Relaxed structures from a DFT study of the gas-phase ligand exchange Hf(CH3O)(CH3)3 + Al(CH3)3 → Hf(CH3)4 + Al(CH3O)(CH3)2

They can include metastable forms and fragments. Learned potentials proposed many of the starting structures.

A free molecule (4 C, 12 H and 1 Hf atoms, singlet), relaxed in ωB97X-D3(BJ):
17
pbc="F F F"
Hf -0.002 -0.002 -0.002
C -0.595 -2.022 0.691
H 0.004 -2.345 1.564
H -1.658 -2.055 0.994
H -0.457 -2.785 -0.099
C 1.045 1.061 1.637
H 2.143 0.948 1.562
H 0.745 0.677 2.631
H 0.826 2.145 1.627
C 1.357 -0.184 -1.744
H 1.844 -1.176 -1.782
H 2.163 0.574 -1.711
H 0.819 -0.046 -2.7
C -1.808 1.143 -0.587
H -1.629 1.761 -1.487
H -2.662 0.476 -0.813
H -2.134 1.828 0.219

The products' complex (1 Al, 7 C, 21 H, 1 Hf and 1 O atoms, singlet), relaxed in ωB97X-D3(BJ):
31
pbc="F F F"
Hf -0.975 -0.678 0.531
C 1.504 -1.149 0.553
H 1.397 -1.098 1.651
H 2.59 -1.288 0.398
H 1.08 -2.109 0.207
C -1.062 -1.15 2.703
H -0.51 -0.438 3.344
H -2.113 -1.148 3.045
H -0.652 -2.157 2.911
C -3.006 0.216 0.36
H -3.749 -0.532 0.694
H -3.143 1.108 0.998
H -3.277 0.498 -0.674
C -0.686 2.301 -0.79
H -1.719 2.449 -0.449
H -0.666 2.276 -1.891
H -0.063 3.138 -0.438
O -0.173 1.078 -0.27
Al 1.604 0.59 -0.53
C -1.346 -2.469 -0.731
H -2.404 -2.506 -1.046
H -0.727 -2.493 -1.646
H -1.138 -3.403 -0.174
C 2.743 1.879 0.411
H 3.801 1.56 0.414
H 2.444 2.011 1.466
H 2.723 2.879 -0.059
C 1.84 0.218 -2.443
H 2.83 -0.223 -2.656
H 1.086 -0.491 -2.827
H 1.767 1.131 -3.061

The reactants' complex (1 Al, 7 C, 21 H, 1 Hf and 1 O atoms, singlet), relaxed in ωB97X-D3(BJ):
31
pbc="F F F"
Hf -0.388 -0.417 -0.756
C 0.913 -1.678 -2.079
H 1.924 -1.846 -1.667
H 1.035 -1.244 -3.087
H 0.456 -2.677 -2.214
C 0.836 -1.648 1.211
H 1.913 -1.889 1.196
H 0.433 -1.989 2.181
H 0.386 -2.347 0.484
C -2.158 -1.715 -0.304
H -2.111 -2.64 -0.91
H -2.219 -2.024 0.754
H -3.111 -1.217 -0.556
C -1.508 1.922 -2.791
H -2.503 2.286 -2.479
H -1.573 1.59 -3.841
H -0.796 2.764 -2.736
O -1.092 0.871 -1.972
Al 0.797 0.359 1.526
C 1.59 1.143 -0.197
H 1.351 2.219 -0.21
H 2.637 1.047 0.147
H 1.654 0.83 -1.255
C -1.163 0.891 1.399
H -1.696 0.329 2.183
H -1.888 1.002 0.573
H -1.035 1.927 1.765
C 1.69 0.946 3.153
H 2.721 0.56 3.217
H 1.749 2.046 3.211
H 1.157 0.602 4.056
